- H interstitial near the Ge(110) interface with GeO$_2$, distance to interface 2 = 1.8 Å, in a-GeO$_2$, CN(O) = 1 at q = +1, CN(O) = 1 at q = -1: TASK (remark: one site in one model; shallow levels aren't counted; the H stays a proton, with its electrons on the stack's own atoms; its depth differs with its charge) equilibrium charge state at E$_F$ = E$_{VBM}$ of Ge 1 e, stable charge state with the Fermi level at the conduction band minimum of Ge -1 e